Calculated properties

1. ZnSc4P4S (R3m, #160): r2SCAN meta-GGA volume per atom 24.8 Å3/atom
2. ordered InP0.8Sb0.2 (Cm, #8), +1% uniaxial strain along [100]: r2SCAN meta-GGA longest P bond length in the first coordination shell 2.595 Å, mean lateral strain ε_lat -0.233 %
3. Ni2Ga2Sn (P-3m1), -3% biaxial strain in the (0001) plane: HSE03 volume per atom 14.7 Å3/atom
4. AlIn2Ga2As5 (Cm): HSE06 hybrid DFT volume per atom 25.0 Å3/atom
5. BeCd2HgSe4 (Pmm2): r2SCAN meta-GGA formation energy per atom -0.63 eV atom⁻¹
6. MgBe2SeS2 (Cc): PET-OMat-S (machine-learned potential) formation energy per atom -1.06 eV atom⁻¹
7. sodium lithium strontium oxide Na3LiSr2O4 (Cm, #8): DFT (PBEsol) aggregate shear-wave velocity V_S 3.327 km/s, θ_D from the mean sound velocity 450.7 K
8. nickel rhodium silicide NiRhSi4 (P4/mmm, #123): r2SCAN meta-GGA aggregate shear-wave velocity V_S 3.167 km/s, θ_D from the mean sound velocity 440.9 K
9. Mg2Al2S2Se3 (P-3m1, #164), -3% uniaxial strain along [1-100]: r2SCAN0 theoretical E_g 3.04 eV
10. ordered SrS0.25Se0.75 (P4/mmm, #123): HSEsol theoretical E_g 3.03 eV
11. Ra2LaBiO6 (R-3): r2SCAN meta-GGA lowest optical-branch frequency at the BZ center (negative for an imaginary mode) 16.54 cm-1, average high-frequency dielectric constant 4.498, directionally averaged long-wavelength refractive index 2.121, n_e − n_o -0.015
12. Zn3STe2 (Cmc2_1, #36): DFT (PBEsol) (remark: without LO-TO splitting) maximum zone-center phonon frequency (no LO-TO splitting) 301 cm-1